| Crystal | System | Theory | Remark | Result |
|---|---|---|---|---|
| the reaction CH* → C* + H* on Al-terminated RuAl(100) | - | rev-vdW-DF2 | this method missed its lab check; the barrier may be too low, as DFT didn't follow the whole path | activation energy from the adsorbed reactant 1.45 eV |
| reaction chd* → cyclo[CH2CHCHCHCHCH]* + H* on Ir(111) precovered with 11.6 F per nm² | 1.03 nm² cell, chd: 1,3-cyclohexadiene | r2SCAN+rVV10//rev-vdW-DF2 | the same calculation in rev-vdW-DF2 missed its lab check on clean surfaces' barriers | activation energy from the adsorbed reactant 0.36 eV; coverage-induced shift of the transition-state energy from its clean-surface value, both relative to the gas phase -0.86 eV |
| dissociation of adsorbed MoO(OH)Br2 into adsorbed MoO2Br2 and H on Mo(111) | - | rev-vdW-DF2 | this method missed its lab check; only an estimate, as no saddle converged | activation energy from the adsorbed reactant 0.54 eV |
| dissociation of adsorbed SiI2(CH3)2 into adsorbed SiI(CH3)2 and I on Cu(111) | - | rev-vdW-DF2 | this method missed its lab check | activation energy from the adsorbed reactant 0.44 eV; TS energy vs. gas-phase reactant -0.32 eV |